Calculated properties

DFT-r2SCAN run on Mg2LaNi9 (#166) finished: mean density of states in a window of roughly ±0.4 eV centred on E_F = 0.901 states/eV per atom, DOS spin polarization near E_F = -44.20 %, largest on-site spin moment = 0.433 μ_B
DFT-PBEsol run on Y5SnTe4 (#87), V_Y^{0} center (next to 2 Sn and 4 Te), simulation box of 30 atoms finished: mean density of states in a window of roughly ±0.4 eV centred on E_F = 0.387 states/eV per atom
DFT-PBEsol run on NbCrN (P4/nmm), B substituting for N, 1 in 8 finished: mean density of states in a window of roughly ±0.4 eV centred on E_F = 0.421 states/eV per atom
DFT-r2SCAN run on PdNi5 (#189), Co_Ni center (next to 9 Ni and 3 Pd), substitution level 1/30 finished: mean density of states in a window of roughly ±0.4 eV centred on E_F = 1.333 states/eV per atom, DOS spin polarization near E_F = -79.00 %, net magnetic moment of the simulation cell (spin only) = 24.83 μ_B, largest on-site spin moment = 2.129 μ_B
DFT (LDA) run on Nb24Al27Co (#166) finished: mean density of states in a window of roughly ±0.4 eV centred on E_F = 0.587 states/eV per atom
r2SCAN+rVV10 run on Ta2WCN2 (#156), Ta_W^{0} center, simulation box of 24 atoms finished: mean density of states in a window of roughly ±0.4 eV centred on E_F = 0.199 states/eV per atom
DFT-HSE06 run on OsO2Cl2, 2D sheet finished: mean density of states in a window of roughly ±0.4 eV centred on E_F = 0.569 states/eV per atom
HISS run on Hf3Rh2In3 (#157), V_In^{0} center, simulation box of 48 atoms finished: mean density of states in a window of roughly ±0.4 eV centred on E_F = 0.351 states/eV per atom
r2SCAN+rVV10 run on Sc4SbTe4 (#12) finished: mean density of states in a window of roughly ±0.4 eV centred on E_F = 0.373 states/eV per atom
DFT (LDA) run on Ag2Zn3Al2 (C2/m) finished: mean density of states in a window of roughly ±0.4 eV centred on E_F = 0.327 states/eV per atom
TPSS run on Sc2MoAl3 (#166), Mo_Sc^{0} center, simulation box of 24 atoms finished: mean density of states in a window of roughly ±0.4 eV centred on E_F = 0.727 states/eV per atom
DFT-HSE06 run on CaNb3O6 (#71), Se_O center (site 3 of 3), substitution level 1/24 (remark: doubtful: the cell isn't fully relaxed) finished: mean density of states in a window of roughly ±0.4 eV centred on E_F = 0.169 states/eV per atom
DFT-PBEsol run on Mg3Ag2Ga9 (#12) finished: mean density of states in a window of roughly ±0.4 eV centred on E_F = 0.292 states/eV per atom
DFT (LDA) run on InAl2C (#194), Pb_In center, substitution level 1/8 finished: mean density of states in a window of roughly ±0.4 eV centred on E_F = 0.161 states/eV per atom
DFT-PBEsol run on Ni3AuO (Pm-3m), N substituting for O, 1 in 7 finished: mean density of states in a window of roughly ±0.4 eV centred on E_F = 1.280 states/eV per atom
DFT-r2SCAN run on InGaNAs (Cm), neutral Ga-on-In antisite (next to 1 As and 3 N), 32-atom cell finished: mean density of states in a window of roughly ±0.4 eV centred on E_F = 0.111 states/eV per atom